Computed values

| Crystal | Space group | System | Theory | Remark | Result |
|---|---|---|---|---|---|
| aluminum nitride | - | Zr-on-Al substitution neighboring a Zr-on-Al substitution, charge -1, spin 1/2, about Cs symmetry, nucleus: N with 3 Al at 1.83 to 1.87 Å and 1 Zr at 2.12 Å, 2.12 Å from the atom with the most spin, mean of 2 alike | DD-PBE0 on HSE06 geometries | - | ¹⁴N isotropic hyperfine coupling constant 0.73 MHz; dipolar hyperfine coupling T of ¹⁴N (A∥ = A_iso + 2T) 1.22 MHz; ¹⁴N nuclear quadrupole coupling constant -0.91 MHz; Voronoi spin population of the atom 0.037 electrons |
| aluminum antimonide | F-43m, No. 216 | shear plane (111), shear direction [1-10], remaining stresses zero | r2SCAN | - | min. Al-Sb distance at max. stress (neighbors defined at zero strain) 2.64 Å; length of the longest original Al–Sb bond at the stress maximum 2.75 Å |
| gaseous SF4Br | - | name: bromotetrafluorosulfur | binary-encounter-Bethe (BEB) theory on G0W0 levels//ωB97X-D3(BJ) | not checked against measurements; a species has a lower, rearranged form | electron-impact TICS at 100 eV 11.1 Å²; electron-impact TICS at 200 eV 9.67 Å²; electron-impact TICS at 500 eV 6.15 Å²; electron-impact TICS at 1000 eV 3.86 Å² |
| Ga2O3 with an amorphous structure | - | O atom (bonded to 3 Ga; 3.46 Å from the defect) (the higher in coupling of 2 such) at interstitial H (charge +1; as a hydroxyl; nearest metals Ga at 2.3 Å, Ga at 2.3 Å, Ga at 2.5 Å, Ga at 2.5 Å and Ga at 3.1 Å) | HSE06 on r2SCAN geometries | such values missed their lab check; a learned potential made the glass | nuclear quadrupole coupling constant C_Q of ¹⁷O 6.92 MHz |
| zirconium silicate | I4_1/amd, No. 141 | La-on-Zr substitution neighboring the O vacancy, charge -1, atom: O with 1 Si at 1.61 Å, 1 Zr at 2.17 Å and 1 La at 2.36 Å, 2.4 Å from the defect | r2SCAN ΔSCF | such values missed their lab check | O 1s core-level shift relative to the perfect crystal -0.65 eV; O 1s BE shift due to initial-state effects, relative to the perfect lattice -0.71 eV; core-hole screening component of the oxygen 1s XPS chemical shift vs. the defect-free crystal 0.06 eV |
| amorphous indium gallium zinc oxide with an atomic ratio of In:Ga:Zn = 1:3:6 | - | O atom (bonded to 1 In, 1 Ga and 1 Zn; 2.32 Å from the defect) at interstitial H (charge -1; as H on metal; nearest metals Zn at 1.7 Å, Zn at 1.7 Å, Ga at 2.9 Å, Zn at 3.1 Å and Ga at 3.4 Å) | r2SCAN | such values missed their lab check; a learned potential made the glass; usually not the lowest form at this charge | nuclear quadrupole coupling constant C_Q of ¹⁷O 5.63 MHz; η (EFG) 0.60 |
| diamond (Fd-3m) with B on 0.781% of the C sites (1.4×10²¹ cm⁻³) | - | periodic array of neutral dopants, at the undoped r2SCAN lattice, no spin-orbit coupling | LAK on r2SCAN geometries | the same calculation in HSE06 missed its lab check | optical m* for p-type carriers 0.513 m₀; unscreened plasma frequency 1.93 eV |
| amorphous indium gallium zinc oxide with an atomic ratio of In:Ga:Zn = 10:1:1 | - | O atom (neighbours Zn at 1.88 Å (which has 3 O), In at 2.18 Å (5 O), In at 2.29 Å (6 O), In at 2.36 Å (6 O); 2.85 Å from the defect) at an O vacancy (charge +2; the missing O was bonded to 2 In and 1 Zn; nearest metals In at 2.4 Å, Zn at 2.5 Å, In at 2.6 Å, In at 3.3 Å and In at 3.6 Å), broadening of 1 eV, energy axis shifted so the ZnO peak matches experiment | LAK with a full core hole on r2SCAN geometries | not checked against measurements; a learned potential made the glass; the structure isn't a minimum in HSE06; includes a lasting rearrangement of the glass | absolute height of the 1st of 2 peaks in the oxygen K-edge absorption spectrum 0.82 Mb; peak absorption cross section at the oxygen K edge (2nd peak out of 2) 0.85 Mb |
| α-cristobalite SiO2(101) with 2.4 OSiMe3 and 2.4 OH per nm² | - | F atom (in F3S; bonded to S; F-S 1.73 Å; one of 2 alike) of reacted SF4 (split into CH3F3S (with CH3 from the slab, with no bond to the surface) and F (on Si)), coverage 0.61 per nm² | HSE06 ΔSCF on r2SCAN+rVV10 geometries | its lab check passed, but had no case like this; one of several forms of this termination; other products may be lower | EB(F 1s) (adsorbate-free surface E_vac = 0, calibrated to one experimental line) 689.89 eV |
| clean monoclinic HfO2(-111) surface | - | etch step *HfBr + HBr(g) → *HfBr-Br + H (on 1 O), where Br is shared with Hf (HBr splitting its H-Br bond; once the site has reacted with 1 HBr), A = 1.31 nm² per surface cell | ωB97M-V//r2SCAN+rVV10 | not checked against measurements; the saddle may be that of another motion | activation energy barrier, intermediate as reference 0.30 eV; transition-state energy relative to the separated reactants -0.39 eV |
| the reaction SiI3OC(CH3)(CHC(CH3)(O))* → acac* + SiI3* on Co/Si-terminated CoSi2(110) | - | acac: acetylacetonate | r2SCAN+rVV10//rev-vdW-DF2 | the same calculation in rev-vdW-DF2 missed its lab check; a lower, chelated state may have been missed; a lower path, on which other bonds change too, may exist | ETS − EIS, with the adsorbed reactant as initial state 0.82 eV |
| amorphous InZnO_x (In/Zn = 5/1) | - | O atom (bonded to 3 In and 1 Zn; 3.42 Å from the defect) at an O vacancy (charge 0; the missing O was bonded to 3 In; nearest metals In at 1.6 Å, In at 1.7 Å, In at 2.0 Å and In at 3.8 Å) | r2SCAN | not checked against measurements; a learned potential made the glass; with the core hole its sign may differ | initial-state O 1s binding energy relative to the average for oxygen in the defect-free film 0.62 eV; initial-state O 1s core-level shift (CLS) from the same atom's binding energy in the pristine structure -0.06 eV |